Calculated properties

otherwise hydrogen-covered Si0.5Ge0.5(001)-(2×1) surface, epitaxially strained to the Si lattice parameter (−2.0%), reaction Ge2H6(g) → GeH3* + GeH3* (dissociative adsorption) at the two atoms of one dimer (bare Ge and bare Ge), 2.36 nm² surface cell by transition-state theory on HSE06-D3(BJ)//r2SCAN+rVV10 with a ωB97M-V cluster correction (remark: r2SCAN+rVV10 missed its lab check on barriers; one random arrangement of the alloy) => log10(rate/s⁻¹) per free site from the gas at 1 Torr, 400 °C -3.1, log10(rate/s⁻¹) per free site from the gas at 1 Torr, 600 °C -2.0, log10(rate/s⁻¹) per free site from the gas at 1 Torr, 800 °C -1.3, log10(rate/s⁻¹) per free site from the gas at 1 Torr, 1000 °C -0.8, log10 of the rate coefficient in s⁻¹ for crossing the barrier out of the adsorbed state at 400 °C 3.6, log10 of the rate coefficient in s⁻¹ for crossing the barrier out of the adsorbed state at 600 °C 5.6
chlorine-passivated Ge(100)-2×1 surface with one chlorine atom on each dimer atom, etch step (*Ge)2(*GeCl)GeCl + NH3(g) → (*Ge)2(*GeCl)Ge(NH2) + HCl(g) (NH3 replacing Cl), 1.28 nm² surface cell by transition-state theory on r2SCAN+rVV10 (remark: this method missed its lab check on barriers; the products lie above the transition state; the saddle may be that of another motion) => log10(r/s⁻¹) for barrier crossing per vacant site from the gas at 1 Torr and 25 °C -4.8, log10(r/s⁻¹) for barrier crossing per vacant site from the gas at 1 Torr and 250 °C -2.0, log10(r/s⁻¹) for barrier crossing per vacant site from the gas at 1 Torr and 600 °C -0.4, common logarithm of the rate coefficient in s⁻¹ for crossing the barrier from the adsorbed state at 25 °C 0.1, common logarithm of the rate coefficient in s⁻¹ for crossing the barrier from the adsorbed state at 250 °C 5.2, common logarithm of the rate coefficient in s⁻¹ for crossing the barrier from the adsorbed state at 600 °C 8.0